{"formula": "orthorhombic Ga2Al3P2As3", "sg": "Imm2", "case": "(100) slab, 6.0 Å slab", "xc": "DFT (PBEsol)", "remark": "doubtful: it includes the strain energy of another functional's geometry", "E_surf [J/m^2]": 0.89}
{"formula": "tetragonal Cu4Zn intermetallic", "sg": "I4/m", "case": "(110) slab, 12.3 Å slab", "xc": "DFT (PBEsol)", "remark": "doubtful: it includes the strain energy of another functional's geometry", "E_surf [J/m^2]": 1.92}